First-principles data

[r2SCAN meta-GGA] Hf-substituted R3m InGaZnO4 (In-site fraction 6.25%, dopant density 7.7×10²⁰ cm⁻³), crystal with Ga and Zn in separate layers, periodic array of neutral dopants, at the undoped r2SCAN lattice, site symmetry 3m (remark: not checked against measurements; another form is close in energy, and other methods may prefer it): mean bond distance between the hafnium atom and its first neighbours = 2.103 Å, shortest bond length around Hf = 2.103 Å, maximum nearest-neighbor (NN) distance d_max of Hf = 2.104 Å, off-site displacement of the hafnium atom = 0.07 Å, average bond length of the replaced host atom before doping = 2.188 Å, mean normal strain (εxx + εyy + εzz)/3 on freeing the cell = 0.093 %